At the TASK level, a Si vacancy with added 3 H near the interface of SiO2 on the polar faces of 4H-SiC (4H-SiC(0001) Si-face/SiO2, interface no. 1, 0.7 Å on the semiconductor side) (remark: one site in one model; one charge is only metastable; the passivant doesn't stay bonded at the defect; the defect moves or rebonds away from this site; includes a wider rearrangement of the stack; its rebonding leaves an atom further out short of a bond; its depth differs with its charge; the same calculation in HSE06 missed its lab check) shows a Fermi level above the 4H-SiC VBM at which charge states +5 and +4 have equal formation energy of -0.52 eV, a Fermi level above the 4H-SiC VBM at which charge states +4 and +1 have equal formation energy of -0.97 eV and a Fermi level above the 4H-SiC VBM at which charge states +3 and +1 have equal formation energy of -1.88 eV.